With r2SCAN+rVV10, we obtain for Bi2CrSe4Cl (#12) a Bi 6s orbital occupancy per atom of 1.9, a DOS-weighted average of E − E_VBM over occupied Bi 6s states of -10.35 eV, a Bi 6p orbital occupancy per atom of 2.2, a Cr 3d orbital occupancy per atom of 4.7, a DOS-weighted average of E − E_VBM over occupied Cr 3d states of -2.08 eV and a Se 4p orbital occupancy per atom of 4.5.
With r2SCAN meta-GGA, we obtain for Sc4Pt7Si2 (#55) a scandium 3d density of states at the Fermi energy per eV per scandium atom of 0.48, a platinum 5d density of states at the Fermi energy per eV per platinum atom of 0.18 and a silicon 3p density of states at the Fermi energy per eV per silicon atom of 0.33.
Calculations on TiAs2Te6 (#12) with r2SCAN+rVV10 yield an ω_p of 3.52 eV, a root-mean-square Fermi velocity of 5.58 ×10⁵ m/s, a bulk resistivity × electron mean free path of 24.0 ×10⁻¹⁶ Ω m², a minimum plasma frequency of 2.24 eV, an ω_p,max of 4.72 eV and a ρλ product along the best axis of 14.2 ×10⁻¹⁶ Ω m².
Calculations on Ba2MgSbAs (Cmc21) with r2SCAN+rVV10 shifted to the HSE06 gap yield a n_a(589 nm) of 3.85, an index of refraction along b at a wavelength of 589 nm of 3.62 and a real part of the refractive index for E ∥ c at 589 nm of 3.66.